Simulation summary

Ge dangling bond back-bonded to three Ge atoms near the GeO2/Ge(001) interface, 1.5 Å into the Ge from interface 2, total charge 0, reaction: Ge• + H2 → Ge-H + H | r2SCAN meta-GGA (remark: one path at one site in one model; the released atom ends up bonded, not free; the reactants have a lower arrangement; not checked against measurements) | ETS − EIS: 0.77 eV
near-interface V_O, monoclinic HfO2(001) on amorphous SiO2, 6.0 Å into the amorphous SiO2 from interface 1, total charge 0, reaction: Si-Si + H2 → Si-H + H-Si | HISS (remark: one path at one site in one model; an end point may not be fully relaxed; the path dips below its start; the reactants have a lower arrangement; not checked against measurements) | ETS − EIS: 2.65 eV | reaction energy, ΔE: -0.09 eV
O vacancy near the interface between amorphous Al2O3 and bixbyite In2O3(001), Al2O3 on top, 0.1 Å into the bixbyite In2O3 from interface 2, total charge 0, reaction: the O vacancy + H2 → 2 H on its cations | r2SCAN meta-GGA (remark: one path at one site in one model; may include a change elsewhere in the stack; more than one step, with one saddle converged; not checked against measurements) | ETS − EIS: 0.90 eV | reverse activation energy: 1.65 eV
a Ge dangling bond (backed by three Si) near the interface of SiO2 on relaxed Si0.75Ge0.25(001), 0.5 Å into the Si0.75Ge0.25 from interface 2, total charge 0, reaction: Ge• + H2 → Ge-H + H | r2SCAN+rVV10 (remark: one path at one site in one model; a doubtful saddle; no saddle lies above both ends; the same calculation in HSE06 missed its lab check) | ETS − EIS: 1.41 eV